Crystal & System & Theory & Remark & Result \\
\hline
orthorhombic Sb₂S₃ & point defect Ag_{Sb}, 4c Wyckoff site, 6 S neighbors, mean distance 2.84 Å & DD-RSH-CAM & a lower state may be missing; a charge may not be stable; a further charge may be stable & most positive stable charge state 2 e; minimum stable charge q_min -4 e \\
initial complex formed between Al(CH₃O)(CH₃)₂ and CH₃OH in the gas phase before protolytic cleavage to Al(CH₃O)₂(CH₃) and CH₄ & spin singlet & ωB97M-V//ωB97X-D3(BJ) & not checked against measurements & ΔH(298 K) relative to separated reactants -82.6 kJ mol⁻¹ \\